Relaxed structures from a DFT study of Fe on Ga's site at the Sb core of the 30° Shockley partial in GaSb (F-43m)

They can include metastable forms and reference structures, such as a clean host or a free molecule. Learned potentials proposed many of the starting structures, and made any amorphous part.

The defect in the dipole's cell (FeGa287Sb288, charge -2, net moment 3 μB), relaxed in r2SCAN:
576
Lattice="23.1983 -21.2788 1.0439 21.9976 21.2788 -0.9209 0 0 17.3492" pbc="T T T"
Sb 13.517 10.177 -0.395
Ga 16.04 11.052 -0.254
Ga 31.075 11.076 -0.308
Sb 18.593 6.623 -0.207
Sb 26.126 6.623 -0.165
Ga 21.101 7.502 -0.167
Ga 28.62 7.507 -0.221
Sb 21.082 10.161 -0.178
Sb 28.592 10.158 -0.223
Ga 23.588 11.043 -0.17
Sb 16.071 13.718 -0.221
Ga 26.093 14.589 -0.158
Ga 26.193 3.97 -0.108
Sb 23.593 13.7 -0.129
Ga 18.594 14.596 -0.144
Sb 26.125 17.243 -0.075
Sb 18.66 17.254 -0.053
Ga 23.819 0.428 0.049
Ga 21.184 18.153 -0.023
Ga 16.384 0.403 0.062
Ga 14.047 -3.102 0.328
Ga 29.063 -3.095 0.262
Sb 34.227 -3.875 0.432
Ga 11.611 -6.794 0.507
Ga 34.211 -6.562 0.532
Sb 11.632 -4.189 0.52
Sb 9.083 -7.575 0.647
Ga 6.615 -3.129 0.784
Ga 36.774 -3.035 0.929
Sb 6.64 -0.458 0.972
Ga 4.215 0.475 1.062
Sb 44.598 -0.458 1.185
Ga 42.123 0.445 1.248
Sb 4.574 3.117 1.307
Sb 36.935 -0.389 1.408
Ga 7.141 3.974 1.362
Sb 7.188 6.641 1.477
Ga 37.317 4.059 1.623
Sb 37.355 6.697 1.66
Ga 9.727 7.495 1.675
Ga 12.257 11.096 1.746
Sb 12.349 3.007 1.795
Sb 34.831 3.223 1.826
Sb 14.803 6.617 1.847
Ga 32.36 7.57 1.801
Sb 32.342 10.207 1.83
Ga 14.846 3.948 1.916
Sb 29.886 6.637 1.938
Ga 17.316 7.505 1.945
Sb 17.307 10.168 1.929
Sb 10.35 -0.668 2.009
Ga 29.943 3.982 2.004
Sb 22.367 6.62 2.01
Ga 24.868 7.502 2.005
Sb 24.841 10.156 1.995
Ga 19.822 11.048 1.987
Ga 27.339 11.039 1.954
Sb 19.84 13.708 2.029
Sb 27.335 13.689 1.99
Sb 32.519 -0.433 2.13
Sb 19.927 3.084 2.052
Sb 27.459 3.089 2.063
Ga 22.427 3.964 2.071
Ga 22.35 14.594 2.05
Sb 22.403 17.252 2.14
Ga 24.911 18.151 2.119
Sb 25.129 -0.455 2.207
Ga 12.751 0.385 2.225
Ga 20.082 0.433 2.24
Ga 27.619 0.435 2.165
Ga 22.77 -17.268 2.349
Sb 17.601 -0.454 2.277
Sb 20.265 -18.167 2.383
Sb 22.838 -14.612 2.429
Ga 25.352 -13.729 2.439
Ga 22.83 -6.641 2.438
Sb 22.768 -3.988 2.367
Ga 17.747 -3.104 2.398
Ga 25.269 -3.107 2.372
Ga 17.851 -13.706 2.495
Sb 17.855 -11.058 2.52
Sb 25.373 -11.07 2.471
Ga 20.353 -10.175 2.473
Ga 27.889 -10.19 2.517
Sb 20.329 -7.523 2.454
Sb 27.879 -7.529 2.49
Ga 15.319 -6.662 2.543
Sb 15.273 -4.019 2.487
Sb 30.352 -3.977 2.474
Ga 32.861 -3.051 2.527
Ga 30.394 -6.638 2.572
Ga 10.343 -3.237 2.628
Sb 32.943 -11.099 2.68
Ga 12.85 -10.211 2.665
Sb 12.835 -7.573 2.695
Sb 35.477 -7.501 2.736
Ga 34.809 0.71 2.66
Ga 7.83 -6.707 2.834
Sb 7.85 -4.07 2.898
Ga 38.01 -6.654 2.98
Ga 8.13 0.433 3.025
Sb 38.066 -3.991 3.071
Ga 40.615 -3.126 3.169
Sb 3.042 -0.459 3.232
Ga 0.574 0.453 3.295
Sb 40.89 -0.471 3.403
Ga 38.424 0.396 3.505
Sb 8.433 3.06 3.531
Sb 38.539 3.088 3.734
Ga 36.112 7.564 3.849
Ga 11.012 3.863 3.891
Sb 10.995 6.562 3.879
Sb 13.516 10.173 3.943
Ga 33.624 4.175 3.987
Sb 33.59 6.781 3.982
Ga 13.514 7.489 3.99
Ga 31.095 11.06 4.026
Sb 16.14 3.077 4.14
Sb 18.591 6.621 4.132
Ga 28.632 7.52 4.113
Sb 28.599 10.169 4.112
Ga 16.037 11.056 4.085
Sb 16.059 13.725 4.121
Sb 23.707 3.085 4.249
Sb 31.207 3.094 4.157
Ga 18.651 3.961 4.203
Ga 26.197 3.969 4.226
Sb 26.138 6.625 4.169
Ga 21.101 7.502 4.171
Sb 21.084 10.161 4.158
Ga 23.591 11.047 4.167
Sb 23.605 13.706 4.205
Ga 18.583 14.595 4.201
Ga 26.11 14.596 4.177
Ga 31.275 0.413 4.309
Sb 18.639 17.254 4.299
Sb 26.161 17.254 4.257
Ga 21.16 18.15 4.323
Sb 21.395 -0.453 4.391
Sb 28.805 -0.453 4.388
Ga 16.285 0.428 4.419
Ga 23.877 0.433 4.37
Sb 24.001 -18.162 4.513
Ga 26.528 -17.266 4.525
Ga 21.508 -3.105 4.528
Sb 13.785 -0.485 4.531
Ga 19.023 -17.272 4.571
Sb 19.086 -14.615 4.644
Sb 26.601 -14.608 4.613
Ga 21.588 -13.726 4.607
Sb 21.602 -11.068 4.638
Ga 24.109 -10.185 4.636
Sb 24.09 -7.529 4.616
Ga 26.6 -6.651 4.643
Ga 19.078 -6.644 4.627
Sb 19.02 -3.994 4.56
Sb 26.543 -3.996 4.564
Ga 14.015 -3.128 4.649
Ga 29.048 -3.098 4.605
Ga 29.129 -13.731 4.676
Sb 29.16 -11.064 4.701
Ga 16.61 -10.183 4.704
Sb 16.587 -7.539 4.694
Sb 14.121 -11.083 4.798
Ga 31.686 -10.179 4.82
Sb 31.698 -7.5 4.766
Sb 34.246 -3.877 4.766
Ga 11.555 -6.646 4.856
Ga 34.219 -6.564 4.865
Sb 11.525 -3.983 4.87
Sb 9.077 -7.574 4.985
Ga 6.675 -3.142 5.112
Ga 36.816 -3.078 5.245
Sb 6.909 -0.475 5.233
Ga 34.898 0.703 5.173
Ga 4.415 0.449 5.349
Sb 44.507 -0.46 5.563
Ga 42.032 0.448 5.639
Sb 4.599 3.109 5.634
Sb 37.181 -0.46 5.69
Ga 7.149 3.974 5.693
Sb 7.195 6.641 5.803
Ga 37.344 4.064 5.92
Sb 37.365 6.7 5.994
Ga 9.732 7.492 6.011
Sb 34.873 3.201 6.075
Ga 12.256 11.096 6.083
Sb 12.317 3.018 6.173
Sb 14.794 6.61 6.194
Ga 32.353 7.58 6.186
Sb 32.342 10.214 6.191
Ga 14.844 3.937 6.279
Ga 29.935 3.987 6.303
Sb 22.373 6.622 6.346
Sb 29.88 6.642 6.277
Ga 17.314 7.498 6.286
Ga 24.873 7.502 6.337
Sb 17.306 10.163 6.263
Sb 24.841 10.156 6.331
Ga 19.823 11.043 6.324
Ga 27.34 11.036 6.293
Sb 27.331 13.685 6.335
Sb 32.746 -0.375 6.41
Sb 19.942 3.088 6.393
Sb 27.453 3.089 6.403
Ga 22.44 3.967 6.408
Sb 19.845 13.703 6.361
Ga 22.356 14.593 6.382
Ga 24.924 18.156 6.444
Ga 20.123 0.437 6.533
Ga 27.573 0.435 6.548
Sb 22.415 17.251 6.466
Sb 17.646 -0.457 6.551
Sb 25.098 -0.458 6.574
Sb 20.248 -18.165 6.727
Ga 22.759 -17.267 6.693
Sb 22.769 -3.991 6.712
Ga 17.758 -3.109 6.719
Ga 25.268 -3.11 6.713
Ga 12.576 0.409 6.748
Sb 22.831 -14.61 6.77
Ga 17.859 -13.707 6.828
Ga 25.344 -13.72 6.78
Sb 25.373 -11.061 6.809
Ga 20.356 -10.177 6.814
Sb 20.33 -7.525 6.8
Sb 27.888 -7.518 6.827
Ga 22.83 -6.644 6.781
Sb 15.278 -4.015 6.806
Sb 30.375 -3.954 6.805
Ga 32.89 -3.011 6.849
Sb 17.859 -11.061 6.863
Ga 27.891 -10.181 6.857
Ga 15.327 -6.664 6.864
Ga 30.406 -6.619 6.904
Sb 32.944 -11.102 7.014
Ga 12.853 -10.218 6.968
Sb 12.843 -7.581 6.967
Sb 35.471 -7.5 7.077
Ga 7.826 -6.719 7.179
Ga 10.319 -3.256 7.151
Ga 38.001 -6.65 7.331
Sb 7.825 -4.081 7.27
Sb 38.044 -3.985 7.439
Ga 40.588 -3.115 7.521
Sb 3.107 -0.452 7.494
Ga 7.946 0.473 7.515
Ga 0.634 0.454 7.572
Sb 10.301 -0.666 7.765
Sb 40.763 -0.451 7.8
Ga 38.278 0.486 7.944
Sb 8.401 3.089 7.89
Sb 38.51 3.145 8.087
Sb 10.985 6.577 8.225
Ga 36.111 7.57 8.185
Ga 10.995 3.884 8.276
Ga 33.639 4.012 8.298
Sb 33.626 6.669 8.307
Ga 13.509 7.495 8.335
Sb 13.516 10.177 8.28
Ga 16.041 11.051 8.422
Ga 31.078 11.074 8.367
Sb 16.164 3.081 8.488
Sb 31.173 3.123 8.483
Ga 18.664 3.976 8.542
Sb 18.601 6.633 8.472
Sb 26.128 6.625 8.51
Ga 21.11 7.508 8.508
Ga 28.623 7.508 8.454
Sb 21.086 10.165 8.497
Sb 28.594 10.159 8.452
Ga 23.592 11.047 8.505
Sb 16.07 13.717 8.453
Sb 23.597 13.704 8.545
Ga 18.593 14.595 8.531
Ga 26.098 14.592 8.517
Ga 31.403 0.48 8.554
Sb 23.706 3.083 8.592
Ga 26.197 3.972 8.566
Sb 26.129 17.247 8.598
Sb 18.659 17.253 8.621
Sb 21.343 -0.452 8.742
Sb 28.911 -0.444 8.688
Ga 16.464 0.44 8.726
Ga 23.828 0.43 8.722
Ga 21.183 18.153 8.652
Sb 24.013 -18.162 8.841
Sb 14.019 -0.478 8.81
Ga 19.02 -17.268 8.918
Ga 26.538 -17.268 8.853
Sb 26.605 -14.609 8.942
Ga 21.585 -13.724 8.949
Sb 19.005 -3.99 8.901
Sb 26.555 -3.986 8.901
Ga 21.496 -3.104 8.865
Ga 29.064 -3.094 8.937
Sb 19.082 -14.611 8.987
Ga 29.135 -13.74 9.011
Sb 21.606 -11.067 8.978
Sb 29.161 -11.07 9.036
Ga 16.598 -10.185 9.04
Ga 24.113 -10.182 8.976
Sb 16.571 -7.537 9.033
Sb 24.099 -7.525 8.955
Ga 19.064 -6.642 8.965
Ga 26.609 -6.644 8.98
Ga 14.048 -3.139 8.984
Sb 14.098 -11.062 9.139
Sb 31.691 -7.498 9.102
Sb 34.227 -3.874 9.105
Ga 31.683 -10.177 9.153
Ga 11.618 -6.814 9.186
Ga 34.21 -6.561 9.205
Sb 11.633 -4.203 9.202
Sb 9.085 -7.575 9.324
Ga 6.622 -3.127 9.462
Ga 36.773 -3.034 9.604
Sb 6.669 -0.45 9.634
Ga 4.23 0.476 9.732
Sb 44.594 -0.459 9.862
Ga 42.121 0.446 9.924
Sb 4.575 3.12 9.982
Sb 36.933 -0.388 10.083
Ga 7.138 3.979 10.062
Sb 7.187 6.646 10.152
Ga 37.317 4.059 10.299
Sb 37.356 6.697 10.336
Ga 9.723 7.509 10.355
Ga 12.257 11.1 10.42
Sb 12.355 3.031 10.508
Sb 34.831 3.223 10.502
Sb 14.808 6.629 10.53
Ga 32.361 7.571 10.476
Sb 32.344 10.209 10.507
Ga 14.858 3.963 10.621
Sb 29.887 6.639 10.613
Ga 17.323 7.511 10.626
Sb 17.31 10.174 10.605
Ga 27.343 11.043 10.629
Sb 10.407 -0.66 10.697
Sb 19.938 3.09 10.737
Sb 27.46 3.09 10.739
Ga 22.436 3.968 10.747
Ga 29.944 3.983 10.68
Sb 22.372 6.624 10.687
Ga 24.872 7.505 10.68
Sb 24.844 10.159 10.67
Ga 19.825 11.051 10.663
Sb 19.842 13.711 10.703
Sb 27.339 13.693 10.666
Ga 22.353 14.596 10.725
Sb 32.519 -0.433 10.806
Ga 27.619 0.436 10.841
Sb 22.406 17.253 10.814
Ga 24.915 18.152 10.795
Sb 25.129 -0.454 10.884
Ga 20.093 0.438 10.909
Ga 22.77 -17.268 11.025
Sb 22.769 -3.987 11.045
Ga 25.27 -3.106 11.047
Sb 17.613 -0.447 10.959
Ga 12.806 0.423 10.969
Sb 20.264 -18.167 11.059
Sb 22.837 -14.612 11.106
Ga 25.351 -13.728 11.117
Sb 25.373 -11.069 11.147
Ga 20.354 -10.175 11.148
Sb 20.33 -7.523 11.132
Ga 22.83 -6.641 11.114
Sb 30.352 -3.977 11.15
Ga 17.75 -3.1 11.066
Ga 17.851 -13.706 11.171
Sb 17.855 -11.058 11.198
Ga 27.889 -10.19 11.194
Sb 27.879 -7.529 11.166
Ga 15.319 -6.653 11.209
Ga 30.394 -6.638 11.247
Sb 15.273 -4.006 11.166
Ga 32.861 -3.051 11.203
Sb 32.941 -11.09 11.348
Ga 12.852 -10.208 11.341
Ga 10.358 -3.246 11.322
Ga 34.808 0.71 11.336
Sb 12.838 -7.569 11.38
Sb 35.477 -7.497 11.409
Ga 7.835 -6.703 11.512
Sb 7.857 -4.063 11.575
Ga 38.01 -6.652 11.654
Sb 38.066 -3.99 11.745
Ga 8.142 0.451 11.695
Ga 40.615 -3.126 11.844
Sb 3.053 -0.459 11.902
Ga 0.582 0.453 11.964
Sb 40.888 -0.471 12.078
Ga 38.422 0.396 12.18
Sb 8.46 3.075 12.208
Sb 38.539 3.088 12.41
Sb 10.995 6.589 12.544
Ga 36.112 7.567 12.524
Ga 11.04 3.903 12.631
Sb 13.518 10.185 12.617
Ga 33.624 4.176 12.662
Sb 33.59 6.783 12.657
Ga 13.514 7.505 12.672
Ga 31.097 11.069 12.701
Sb 16.142 3.083 12.832
Sb 31.207 3.095 12.832
Sb 18.594 6.627 12.812
Sb 26.139 6.626 12.845
Ga 21.102 7.506 12.847
Ga 28.632 7.523 12.788
Sb 21.086 10.165 12.833
Sb 28.601 10.173 12.788
Ga 23.592 11.05 12.842
Ga 16.039 11.063 12.761
Sb 16.061 13.73 12.795
Sb 23.707 3.086 12.928
Ga 18.645 3.967 12.882
Ga 26.197 3.971 12.902
Sb 23.607 13.708 12.88
Ga 18.586 14.598 12.876
Ga 26.111 14.598 12.853
Sb 26.166 17.255 12.931
Ga 23.87 0.434 13.045
Ga 31.274 0.413 12.984
Sb 18.642 17.256 12.973
Ga 21.163 18.152 12.997
Sb 28.805 -0.453 13.065
Sb 21.386 -0.449 13.071
Ga 16.255 0.423 13.081
Sb 24.003 -18.162 13.187
Ga 19.023 -17.271 13.247
Ga 26.529 -17.267 13.204
Sb 19.011 -3.987 13.238
Sb 26.542 -3.995 13.24
Ga 21.501 -3.102 13.202
Sb 19.086 -14.614 13.32
Sb 26.603 -14.608 13.289
Ga 21.587 -13.724 13.283
Sb 21.602 -11.067 13.314
Ga 24.109 -10.184 13.312
Sb 24.089 -7.528 13.293
Ga 26.6 -6.651 13.319
Ga 19.073 -6.637 13.3
Ga 29.048 -3.099 13.281
Ga 14.023 -3.045 13.311
Sb 13.763 -0.412 13.299
Ga 29.133 -13.734 13.359
Sb 29.161 -11.066 13.376
Ga 16.607 -10.173 13.377
Sb 16.581 -7.528 13.368
Sb 31.698 -7.5 13.44
Sb 34.246 -3.877 13.441
Sb 14.12 -11.08 13.475
Ga 31.687 -10.179 13.496
Ga 11.556 -6.611 13.533
Ga 34.22 -6.564 13.54
Sb 11.541 -3.949 13.573
Sb 9.084 -7.563 13.663
Ga 6.68 -3.138 13.792
Ga 34.898 0.704 13.849
Ga 36.817 -3.078 13.92
Sb 6.924 -0.476 13.907
Ga 4.43 0.449 14.017
Sb 44.512 -0.458 14.232
Ga 42.035 0.448 14.311
Sb 4.605 3.108 14.307
Sb 37.181 -0.459 14.365
Ga 7.159 3.958 14.38
Sb 7.204 6.631 14.479
Ga 37.344 4.064 14.594
Sb 37.365 6.701 14.669
Ga 9.737 7.495 14.689
Sb 12.303 2.917 14.803
Sb 34.874 3.202 14.75
Ga 12.257 11.099 14.759
Ga 14.766 3.94 14.937
Sb 14.799 6.615 14.865
Ga 32.353 7.583 14.86
Sb 17.31 10.17 14.938
Sb 32.341 10.218 14.865
Ga 29.934 3.988 14.978
Sb 22.37 6.621 15.021
Sb 29.879 6.643 14.952
Ga 17.309 7.507 14.961
Ga 24.87 7.501 15.012
Sb 24.84 10.154 15.006
Ga 19.824 11.048 14.999
Ga 27.337 11.036 14.968
Sb 19.847 13.707 15.036
Sb 27.329 13.684 15.01
Sb 32.745 -0.375 15.085
Sb 19.934 3.086 15.07
Sb 27.452 3.09 15.079
Ga 22.431 3.966 15.084
Ga 22.358 14.596 15.057
Sb 22.417 17.254 15.14
Ga 24.926 18.158 15.118
Sb 25.092 -0.457 15.249
Sb 17.62 -0.448 15.232
Ga 20.097 0.434 15.211
Ga 27.569 0.435 15.223
Sb 20.249 -18.165 15.401
Ga 22.76 -17.267 15.368
Sb 22.832 -14.61 15.445
Sb 22.762 -3.988 15.386
Ga 17.736 -3.097 15.392
Ga 25.262 -3.109 15.388
Fe 12.514 0.392 15.419
Ga 17.858 -13.701 15.503
Ga 25.346 -13.721 15.456
Sb 17.856 -11.054 15.537
Sb 25.374 -11.062 15.484
Ga 20.354 -10.172 15.488
Ga 27.893 -10.181 15.533
Sb 20.325 -7.521 15.474
Sb 27.889 -7.518 15.502
Ga 15.319 -6.639 15.536
Ga 22.825 -6.641 15.455
Sb 15.257 -3.995 15.477
Sb 30.375 -3.955 15.48
Ga 32.89 -3.012 15.524
Ga 12.85 -10.207 15.642
Sb 12.839 -7.57 15.641
Ga 30.407 -6.622 15.58
Sb 32.945 -11.1 15.69
Sb 35.472 -7.498 15.752
Ga 10.303 -3.18 15.845
Ga 7.821 -6.711 15.854
Sb 7.832 -4.079 15.949
Ga 38.002 -6.649 16.006
Sb 38.046 -3.984 16.113
Ga 40.59 -3.115 16.195
Sb 3.112 -0.451 16.162
Ga 7.968 0.416 16.218
Ga 0.638 0.453 16.242
Sb 10.36 -0.593 16.384
Sb 40.767 -0.451 16.473
Ga 38.281 0.486 16.618
Sb 8.407 3.055 16.563
Sb 38.511 3.145 16.761
Ga 11.013 3.868 16.871
Sb 10.987 6.567 16.898
Ga 36.11 7.572 16.858
Ga 33.639 4.013 16.972
Sb 33.625 6.67 16.981
Ga 13.505 7.496 17
Sb 16.133 3.057 17.132
Ga 31.402 0.48 17.228
Sb 31.173 3.123 17.157
Ga 18.628 3.961 17.21
Sb 23.701 3.082 17.266
Sb 13.939 -0.485 17.4
Sb 21.332 -0.451 17.418
Sb 28.91 -0.445 17.361
Sb 24.015 -18.163 17.515
Ga 26.541 -17.271 17.526
Ga 21.486 -3.103 17.541
Ga 19.02 -17.267 17.592
Sb 26.609 -14.611 17.615
Ga 21.585 -13.723 17.622
Ga 24.112 -10.182 17.65
Sb 24.097 -7.525 17.628
Ga 19.058 -6.636 17.641
Sb 18.994 -3.985 17.572
Sb 26.553 -3.986 17.574
Sb 19.081 -14.61 17.66
Ga 29.14 -13.744 17.682
Sb 21.605 -11.066 17.651
Sb 29.163 -11.073 17.71
Ga 16.595 -10.177 17.714
Sb 16.564 -7.529 17.704
Ga 26.608 -6.644 17.654
Sb 14.096 -11.059 17.81
Ga 31.686 -10.182 17.831
Sb 31.693 -7.502 17.779
